Compound, Space group, Functional, Static k value
ordered K0.5Na0.5BaBr3, #146, GGA-PBEsol, 6.2